How well do first-principles methods describe antifluorite Be2B?

Transverse speed of sound. Calculations give 7.516 km/s with PBE, 7.507 km/s with PBEsol, 7.77 km/s with r2SCAN and 8.161 km/s with PET-OMAD-S (machine-learned potential). Experiment gives 8 km/s (ceramic, contains BeO and BeB2 impurities, some porosity).

Longitudinal speed of sound. Calculations give 12.4 km/s with r2SCAN, 12.19 km/s with PBEsol, 12.17 km/s with PBE and 12.52 km/s with PET-OMAD-S (machine-learned potential). In the lab it is 12 km/s (ceramic, ultrasonic velocity).